Computed values

Task: estimate the ωB97M-V//ωB97X-D3(BJ) result for gaseous [GaBr3]2 (name: gallium tribromide dimer).
Answer: energy of the relaxed cation relative to the cation at the neutral geometry -1.19 eV and E(anion, rearranged minimum) − E(anion, neutral geometry) -1.48 eV

Q: What does BEEF-vdW on rev-vdW-DF2 geometries give for an ordered monolayer of the phosphonic acid C12H27O3P (R-PO(OH)2 → RPO3H* + H*, R = dodecyl, H* on a surface anion) on bare monoclinic ZrO2(-111) (remark: this kind of calculation missed its lab check; at one density or more, a proton has passed between the heads, so the equation gives their average form; at one density or more, protons moved, so the layer isn't quite the equation's product)?
A: The surface density that minimises the energy per molecule, of the two values 2.25 and 4.51 is 2.25 molecules/nm².

Task: estimate the r2SCAN+rVV10 result for one Kr atom in a-SiO2 (normal density, bond-switching model) (at rest in the deepest energy well of a single cell, centered 3.6 Å from the closest atom of the undisturbed matrix, with a closest contact of 3.61 Å between Kr and O) (remark: the glass is a bond-switching model).
Answer: net atomic charge on Kr (Bader) 0.01 e, maximum atomic displacement of the glass 0.05 Å and host strain energy 0.00 eV

Q: What does r²SCAN give for an Y-on-Si substitution in zinc blende SiGe (ordered alloy, total magnetic moment 1 μB for q = 0 and 0 μB for q = -1) (remark: such energies were too low in their lab check)?
A: The vertical emission energy for radiative capture of an electron by the defect in charge state 0 is 0.38 eV, the E_abs for electron photoemission to the conduction band from q = -1 (vertical) is 0.72 eV, the Eem^vert (h⁺ capture, initial q = -1) is 0.06 eV and the vertical absorption energy for exciting a valence band electron to the defect at charge 0 is 0.39 eV.

Q: What does optB88-vdW//rev-vdW-DF2 give for the elementary step NH3* + Br* ⟶ NH2* + HBr* on Br-precovered Mo(110) at 6.2 Br per nm² (supercell area of 1.12 nm²) (remark: not checked against measurements)?
A: The ΔE_rxn (species adsorbed separately) is 1.62 eV.

Task: estimate the HSE result for wurtzite Ga0.75Sc0.25N with Lu on 2.08% of the cation sites (stress-free, one quasi-random Ga35Sc12LuN48 cell) (remark: not checked against measurements).
Answer: stiffened longitudinal acoustic velocity along c 7.23 km/s

Q: What does harmonic transition-state theory on optB88-vdW//rev-vdW-DF2 give for the reaction C2H5* → CH3CH* + H* on Si-terminated IrSi(011) (axes b < a < c) (remark: the same calculation in rev-vdW-DF2 missed its lab check on barriers)?
A: The log10(kf/s⁻¹) at 200 °C is 1.8, the log10(kf/s⁻¹) at 300 °C is 3.7, the log10(kf/s⁻¹) at 400 °C is 5.0 and the log10(k_rev/s⁻¹) at 300 °C, per site at unit coverages is 9.5.

Task: estimate the DFT-LDA result for Pca2_1 HfO2:(La,Ce) with 6.25% La and 3.12% Ce on the cation sublattice and 1.56% charge-compensating V_O on the O sublattice (stress-free, single Hf29La2CeO63 special quasirandom structure, collective polarization reversal through the Pbcm intermediate with oxygen crossing the cation planes) (remark: the same calculation in r2SCAN+rVV10 missed its lab check; real films switch at far lower fields).
Answer: Ec (intrinsic, max. path slope, forward) 18.0 MV/cm and ideal coercive field from the steepest point of the switching energy profile, backward 17.7 MV/cm